First-principles data

OH-terminated amorphous Al2O3 (7.2 OH nm⁻²), reaction Si(nPr)Cl3 → Si(nPr)Cl2* + Cl* (Si(nPr)Cl3 = trichloro(propyl)silane), 10 Pa gas pressure, 1.11 nm² cell by transition-state theory on HSE06-D3(BJ)//r2SCAN+rVV10 (remark: r2SCAN+rVV10 missed its lab check on sticking probabilities; includes a surface proton's move; one patch of a glass that a learned potential made; the product can fall back, so it assumes a further step that takes 1 s; the slab has a lower form; with estimated vibrations) => log10 of the net rate per site in s⁻¹, ignoring competing reactions (150 °C) -8.5, log10 of the net rate per site in s⁻¹, ignoring competing reactions (250 °C) -9.8, log10 of the net rate per site in s⁻¹, ignoring competing reactions (350 °C) -10.6, log10 of the net rate per site in s⁻¹, ignoring competing reactions (450 °C) -11.3
clean (110) surface of molybdenum, reaction Ru(tmm)(CO)3 → C7H5O3Ru* + H* (by C-H scission; Ru(tmm)(CO)3 = tricarbonyl(trimethylenemethane)ruthenium) at a full inhibitor layer of butanal (bound by butanal → C4H7O* + ½ H2; 5.9 per nm²), 10 Pa gas pressure, 1.54 nm² cell by transition-state theory on rev-vdW-DF2//r2SCAN+rVV10 (remark: not checked against measurements; a higher saddle may lie on the way; an unconfirmed saddle; assumes that the H is carried off; the inhibitors move aside, over an unknown barrier; with estimated vibrations) => log10 of the net rate per site in s⁻¹, ignoring competing reactions (150 °C) -37.6, log10 of the net rate per site in s⁻¹, ignoring competing reactions (250 °C) -31.0, log10 of the net rate per site in s⁻¹, ignoring competing reactions (350 °C) -26.5
OH-terminated amorphous SiO2 (4.1 OH nm⁻²), reaction O-[C3H9Si]* + ZrCl4 → O-ZrCl3* + [C3H9Si]Cl at a full inhibitor layer of (dimethylamino)trimethylsilane (bound by SiMe3(NMe2) + H* → SiC3H9* + C2H7N; 2.8 per nm²), less one molecule per cell,, 10 Pa gas pressure, 1.45 nm² cell by transition-state theory on rev-vdW-DF2//r2SCAN+rVV10 (remark: not checked against measurements; one patch of a glass that a learned potential made; the slab has a lower form; with estimated vibrations) => log10 of the net rate per site in s⁻¹, ignoring competing reactions (150 °C) -11.7, log10 of the net rate per site in s⁻¹, ignoring competing reactions (250 °C) -9.5, log10 of the net rate per site in s⁻¹, ignoring competing reactions (350 °C) -8.1
a-Si3N4 with 4.3 NH2/nm² and 4.3 NH/nm², reaction Zr(NMe2)4 → ZrC8H24N4* (in which the surface's N-Si bond parts; Zr(NMe2)4 = tetrakis(dimethylamido)zirconium), 10 Pa gas pressure, 1.16 nm² cell by transition-state theory on ωB97M-V//r2SCAN+rVV10 (remark: r2SCAN+rVV10 missed its lab check on sticking probabilities; its edge-sharing tetrahedra may be unusually reactive; one patch of a glass that a learned potential made; other bonds change too; the slab has a lower form; with estimated vibrations) => log10 of the net rate per site in s⁻¹, ignoring competing reactions (150 °C) -6.6, log10 of the net rate per site in s⁻¹, ignoring competing reactions (250 °C) -6.6, log10 of the net rate per site in s⁻¹, ignoring competing reactions (350 °C) -6.6, log10 of the net rate per site in s⁻¹, ignoring competing reactions (450 °C) -6.6
clean (110) surface of tungsten, reaction Mo(CO)6 → Mo(CO)5* + CO* at a full inhibitor layer of methanesulfonic acid (bound by MeSO3H → CH3SO3* + ½ H2; 6.1 per nm²), 10 Pa gas pressure, 1.48 nm² cell by transition-state theory on rev-vdW-DF2//r2SCAN+rVV10 (remark: not checked against measurements; from a constrained structure, not a true saddle; the final products' energy is unknown; with estimated vibrations) => log10 of the net rate per site in s⁻¹, ignoring competing reactions (150 °C) -93.6, log10 of the net rate per site in s⁻¹, ignoring competing reactions (250 °C) -76.2, log10 of the net rate per site in s⁻¹, ignoring competing reactions (350 °C) -64.4
bare TiN(100), reaction phenol → C6H5O* + H* (by C-H scission, on the surface's metal atoms), 1.16 nm² cell, gas at 10 Pa by transition-state theory on rev-vdW-DF2//r2SCAN+rVV10 (remark: this method missed its lab check on sticking probabilities; assumes that the H is carried off; with estimated vibrations) => log10 of the net rate per site in s⁻¹, ignoring competing reactions (150 °C) -7.4, log10 of the net rate per site in s⁻¹, ignoring competing reactions (250 °C) -6.1, log10 of the net rate per site in s⁻¹, ignoring competing reactions (350 °C) -5.2, log10 of the net rate per site in s⁻¹, ignoring competing reactions (450 °C) -4.6
bare Ru(0001), reaction AlCl3 → AlCl2* + Cl* at a full inhibitor layer of (dimethylamino)trimethylsilane (bound by SiMe3(NMe2) → SiC5H14N* + ½ H2; 1.9 per nm²), less one molecule per cell,, 1.57 nm² cell, gas at 10 Pa by transition-state theory on r2SCAN+rVV10 (remark: not checked against measurements; an unconfirmed saddle; the product can fall back, so it assumes a further step that takes 1 s; with estimated vibrations) => log10 of the net rate per site in s⁻¹, ignoring competing reactions (150 °C) 2.9, log10 of the net rate per site in s⁻¹, ignoring competing reactions (250 °C) 2.5, log10 of the net rate per site in s⁻¹, ignoring competing reactions (350 °C) 2.2
OH-terminated amorphous HfO2 (6.7 OH nm⁻²), reaction O-H* + Ru(tmm)(CO)3 → O-Ru(CO)3(tmm·H)* (Ru(tmm)(CO)3 = tricarbonyl(trimethylenemethane)ruthenium) at a full inhibitor layer of butylphosphonic acid (bound by BuPO3H2 + OH* → PC4H10O3* + H2O; 3.3 per nm²), 10 Pa gas pressure, 1.19 nm² cell by transition-state theory on optB88-vdW//r2SCAN+rVV10 (remark: not checked against measurements; a higher saddle may lie on the way; from a constrained structure, not a true saddle; one patch of a glass that a learned potential made; the product can fall back, so it assumes a further step that takes 1 s; with estimated vibrations) => log10 of the net rate per site in s⁻¹, ignoring competing reactions (150 °C) -24.4, log10 of the net rate per site in s⁻¹, ignoring competing reactions (250 °C) -20.2, log10 of the net rate per site in s⁻¹, ignoring competing reactions (350 °C) -18.5
clean (111) surface of copper, reaction Ru(dmbd)(CO)3 → Ru(dmbd)(CO)2* + CO* (Ru(dmbd)(CO)3 = tricarbonyl(2,3-dimethylbutadiene)ruthenium) at a full inhibitor layer of acetic acid (bound by AcOH → C2H3O2* + ½ H2; 6.7 per nm²), 10 Pa gas pressure, 1.48 nm² cell by transition-state theory on rev-vdW-DF2//r2SCAN+rVV10 (remark: not checked against measurements; a higher saddle may lie on the way; a product has no bond to the surface, and might desorb; a surface atom is drawn up, over an unknown barrier; from a constrained structure, not a true saddle; the product can fall back, so it assumes a further step that takes 1 s; with estimated vibrations) => log10 of the net rate per site in s⁻¹, ignoring competing reactions (150 °C) -37.8, log10 of the net rate per site in s⁻¹, ignoring competing reactions (250 °C) -33.7, log10 of the net rate per site in s⁻¹, ignoring competing reactions (350 °C) -30.9